Computed values

With optB88-vdW//rev-vdW-DF2, we obtain for the reaction cyclo[CCCHCHCH]* → CHCHCCCH* on Co/Si-terminated CoSi2(110) (remark: not checked against measurements; the surface itself rearranges) a ΔE_rxn (species adsorbed separately) of 0.62 eV.
With r²SCAN+rVV10//rev-vdW-DF2, we obtain for the reaction SiH2Cl* → SiH2* + Cl* on Si/Ti-terminated Ti5Si3(0001) (remark: not checked against measurements; run without spin, with rev-vdW-DF2's change with spin added; the program warned about an electronic state) a ΔE_rxn (species adsorbed separately) of -1.09 eV.
With r²SCAN+rVV10//rev-vdW-DF2, we obtain for the splitting of surface-bound Si3H8 into surface-bound SiH3SiH2SiH2 and H on the Ni/Si-terminated (111) face of NiSi already carrying 6.9 adsorbed chlorine atoms per square nanometer (1.16 nm² cell) (remark: not checked against measurements; an adsorbed state may be short-lived; the layer rearranges into a higher form than its reference, and a lower one may exist) a ΔE_rxn (species adsorbed separately) of -0.25 eV.
Calculations on the etch step (*F)2GaF2 → the surface without it + GaF3(g) (GaF3 leaving; once the site has reacted with 3 F2) on pristine GaSb(110) surface (1.58 nm² cell) with rev-vdW-DF2//r²SCAN+rVV10 (remark: not checked against measurements; other bonds change too) yield a ΔE to the separated products of 1.57 eV.
With RPBE//r²SCAN+rVV10, we obtain for the etch step SF6(g) → 4 F (each on 1 Si) + SF2 (on 1 C) (SF6 breaking its S-F bond) on clean (11-20) surface of 4H-SiC (1.07 nm² cell) (remark: not checked against measurements; its electronic state is in doubt) a ΔE_rxn (separated reactants → product) of -8.65 eV.
With r²SCAN+rVV10, we obtain for the reaction Ti-O + NH3 → Ti-NH2 + H-O of one molecule with one Ti-O bond in a-TiSi2O6 (at one 1.79 Å bond picked as typical, with the attacked Ti bonded to 5 O, and the leaving O to 2 Ti at an angle of 120° to the bond) (remark: this method missed its lab check on reaction energies; a learned potential made the glass; other bonds change too; the search is unsure in glasses with a metal; the attacked bond doesn't fully break) a reaction energy ΔE referenced to the isolated molecule and the bare glass, negative if favorable of 0.38 eV.
With optB88-vdW//rev-vdW-DF2, we obtain for the reaction AlCpI* → Al(Cp)* + I* on Al-terminated Ni2Al3(10-11) (remark: this method puts whole depositions too far uphill) a ΔE_rxn (species adsorbed separately) of -0.18 eV.
Calculations on the reaction NH3(g) → NH2* + H* (dissociative adsorption; NH2 goes to the B atom and H to the N atom) at two bonded surface atoms (bare B and bare N) on clean GaN(10-10) surface (1.32 nm² cell) with HSE06-D3(BJ)//r²SCAN+rVV10 (remark: not checked against measurements) yield a reaction energy ΔE, separated reactants → product of -1.28 eV.
With rev-vdW-DF2 on r²SCAN+rVV10 geometries, we obtain for the reaction Ta-N + NH3 → Ta-NH2 + H-N of one molecule with one Ta-N bond in amorphous Ta3N5 (at one 2.2 Å bond picked for a low transition state and for a low product, with the attacked Ta bonded to 6 N, and the leaving N to 3 Ta at angles of 94° and 172° to the bond) (remark: the same calculation in r2SCAN+rVV10 missed its lab check on reaction energies; a learned potential made the glass; other bonds change too; the search is unsure in glasses with a metal; the attacked bond doesn't fully break) a reaction energy ΔE referenced to the isolated molecule and the bare glass, negative if favorable of -0.50 eV.
Calculations on the reaction Hf(MeCp)2* + H* → Hf(MeCp)* + MeCpH* on Hf/N-terminated HfN(100) (MeCpH: 1-methylcyclopentadiene) with optB88-vdW//rev-vdW-DF2 (remark: this method puts whole depositions too far uphill) yield a ΔE_rxn (species adsorbed separately) of 0.77 eV.
Calculations on Si2H6* → 2 SiH3* on Si-terminated NiSi2(111) with 9.5 nm⁻² of preadsorbed Cl (1.15 nm² cell) with optB88-vdW//rev-vdW-DF2 (remark: not checked against measurements; the surface itself rearranges; the layer rearranges into a higher form than its reference, and a lower one may exist) yield a ΔE_rxn (species adsorbed separately) of 1.01 eV.
Calculations on ZnI* dissociation to Zn* and I* on the Cu(111) surface with rev-vdW-DF2 (remark: this method puts whole depositions too far uphill; an adsorbate has partly split) yield a ΔE_rxn (species adsorbed separately) of -0.09 eV.